Computed values

Task: estimate the r2SCAN result for the point defect He_i in KTi6Ru6Al2Bi2 [#115].
Answer: volume occupied by a single inserted He atom 12.9 Å3 and change in total cell magnetisation on addition of one helium atom 0.00 μB

Task: estimate the r2SCAN result for the point defect He_i in Hf2Ta4Rh5Ir2Sb7 [#1] (remark: in a cell of 20 atoms).
Answer: volume occupied by a single inserted He atom 2.4 Å3